Simulation summary

According to BEEF-vdW, a Ta-for-In substitution (Ta_In) in B2 PdIn (substitution level 1/16) has a DOS near EF (about ±0.4 eV) of 0.464 states/eV per atom. At the HSE level, ZrSn3S5BrTe2 in P1 (pair arrangement: intermediate) shows a DOS near EF (about ±0.4 eV) of 0.205 states/eV per atom. At the r²SCAN level, an Y-for-Ta substitution (Y_Ta) in Ba3Ta2O7 in I4/mmm (substitution level 1/4) shows a DOS near EF (about ±0.4 eV) of 0.250 states/eV per atom. According to HSE, a neutral Ru-on-Pt antisite in RuCo2PtAl4 in R-3m (32-atom cell) has a DOS near EF (about ±0.4 eV) of 0.124 states/eV per atom.